crystal; system; theory; remark; solute segregation energy to the energetically preferred site from a substitutional site in bulk WSi₂ (negative if bound) [eV]
S substitution for Si at the (103)[010] symmetric tilt GB in C11b-type WSi₂; A = 1.00 nm² per solute; RPBE; not checked against measurements; -0.85